Nb5Si3 (space group P6_3/mcm), iron dissolved at low concentration; DFT (r2SCAN); solution energy of Fe: 0.72 eV; ΔH_sol(Fe) at saturation: 0.79 eV; Fe-induced volume change per dopant atom: -7.0 Å³